A neutral N vacancy (VN) (site 2 of 8) in ordered Si2.5Ge0.5N4 (space group Pm) (28-atom cell) was studied in LDA, where its cell spin magnetic moment equals 1 μ_B and its maximum local spin moment equals 0.507 μ_B.
InGaAsBi (space group R3m) was studied in PET-OMat-S+D3(BJ) (machine-learned potential), where its formation energy per atom equals -0.04 eV per atom.
Within PET-OMAD-S (machine-learned potential), Au2CdHfSn2 (space group R3m) is found to have a formation energy per atom of -0.28 eV per atom.
Within GGA-PBEsol, Te substituting for I in a sheet of NbS2I2 (8.33% Te) is found to have a cell spin magnetic moment of 1 μ_B and a maximum local spin moment of 0.300 μ_B.
Within PET-OMat-S (machine-learned potential), PtInGa(110) (space group F-43m) (4.4 Å film) is found to have a specific surface energy of 0.69 J/m^2.
Within SevenNet-l3i5 (machine-learned potential), ordered MgSn0.25Si0.25Ge0.5O3 (space group P1) is found to have a transverse elastic wave velocity in the polycrystal of 3.392 km/s and a Debye temperature from elastic constants of 501.0 K.
The (11-20) surface of AgRu (space group P-6m2) (4.0 Å film) was studied in GGA-PBEsol, where its specific surface energy equals 1.90 J/m^2.
Within MACE-MPA-0 (machine-learned potential), PdNi3GeSi (space group P2_1/m) is found to have a formation energy per atom of -0.43 eV per atom.
α-Y(10-10) (9.3 Å film) was studied in r²SCAN, where its specific surface energy equals 1.04 J/m^2.
ZnGeN2(11-20) (space group R3m) (4.8 Å film) was studied in GGA-PBE, where its valence band maximum below the vacuum level equals 5.61 eV.
TeMoO6 (space group P4cc) was studied in GGA-PBEsol, where its formation energy per atom equals -1.37 eV per atom.
Within GGA-PBEsol, ordered Ge0.5Sn0.5O2 (space group Cmmm) is found to have a V/N of 10.8 A^3/atom.
InGaP6O18 (space group P1) was studied in MACE-MPA-0+D3(BJ) (machine-learned potential), where its VRH shear modulus G equals 40.52 GPa, its modulus of elasticity (Hill average) equals 97.42 GPa, its highest zone-center phonon frequency of the computed cell equals 1270 1/cm, its ΔH_mix relative to InP3O9 (Cc) and GaP3O9 (Cc) equals 1.106 meV per atom, its Poisson's ratio νH in the Hill approximation equals 0.202 and its longitudinal sound velocity vl (polycrystalline) equals 5.747 km/s.
Within GGA-PBE, an In atom occupying a Sn lattice site (InSn) (next to 2 Pb and 2 Sn) in Sn2PbSi (space group Pmm2) (12.5% In) is found to have an a-axis lattice constant of 4.403 Å, a length of lattice vector b of 4.594 Å, a unit-cell parameter c of 6.661 Å, a mean distance between the dopant and its 4 nearest neighbours of 2.859 Å and a per-atom volume change ΔV/V0 of -0.363 %.
Within PBE+D3(BJ), P substituting for Se in Janus SnSSe (space group P3m1) (under +0.75% of biaxial strain in the (0001) plane, 16.7% P) is found to have an a-axis lattice constant of 3.782 Å, a unit-cell parameter c of 5.559 Å, a mean distance between the dopant and its 3 nearest neighbours of 2.593 Å and a per-atom volume change ΔV/V0 of -5.194 %.
Within r²SCAN, Sn2PbSiGe4 (space group Pm) is found to have an average distance d_avg from Si to the 4 nearest atoms of 2.590 Å and an average distance d_avg from Pb to the 4 nearest atoms of 2.675 Å.